Calculated properties

Calculations on the etch step (*Ge)(*Si)(*SiH)SiF + HF(g) → (*Si)(*SiH)SiF2 + *GeH (HF breaking the Si-Ge back bond; Ge in place of one of the site's Si neighbours) on Si(100)(2×1)-H, one H atop each dimer atom (1.18 nm² supercell) with ωB97M-V//r2SCAN+rVV10 (remark: not checked against measurements) yield an E_ads before reaction (negative = bound) of -0.37 eV and an energy of reaction, separated reactants to product of -0.70 eV.

With ωB97M-V//r2SCAN+rVV10 with a CCSD(T) cluster correction, we obtain for the reaction O-H* + SiH3(NiPr2) → O-SiH3* + HNiPr2 (first ligand exchange) on OH-covered a-SiO2 with 4.1 OH nm⁻² (1.45 nm² supercell) (remark: not checked against measurements; one patch of a glass that a learned potential made; the reference surface relaxed to a lower form) an E_ads before reaction (negative = bound) of -1.09 eV, a reaction energy ΔE, separated reactants → separated products of -0.72 eV, a reaction energy ΔE, separated reactants → adsorbed products (before desorption) of -1.27 eV and an energy needed to release the adsorbed product into the gas phase of 0.54 eV.

Calculations on the ligand transfer F* + Hhfac → hfac* + HF, which hands hfac to a top Hf atom (originally bonded to 5 F and 3 O) on fluorine-terminated m-HfO2(-111) with a F surface density of 18.3 nm⁻² (1.31 nm² supercell) with ωB97M-V//r2SCAN+rVV10 (remark: not checked against measurements; the starting site has a lower form; the surface is metastable, as it has a lower form) yield an E_ads before reaction (negative = bound) of -0.89 eV, an overall reaction energy, separated reactants to separated products of -0.29 eV and a reaction energy before product desorption, relative to the separated reactants of -0.27 eV.

With RPBE//r2SCAN+rVV10, we obtain for the ligand transfer F* + SiCl2(CH3)2 → Cl* + SiFCl(CH3)2, which hands Cl to a top Zn atom (originally bonded to 5 F) on (110) surface of ZnF2 (1.65 nm² supercell) (remark: not checked against measurements) an E_ads before reaction (negative = bound) of 0.13 eV, an overall reaction energy, separated reactants to separated products of -0.49 eV, a reaction energy before product desorption, relative to the separated reactants of 0.30 eV and an energy of the desorbed gaseous product relative to its adsorbed state of -0.79 eV.